r²SCAN gives the (112) surface of Pt2TiO6 (P42/mnm) a surface formation energy of 1.75 J m-2.
r²SCAN gives the Mn3Ni2Cu(10-13) surface (P-3m1, No. 164) a surface formation energy of 1.87 J m-2.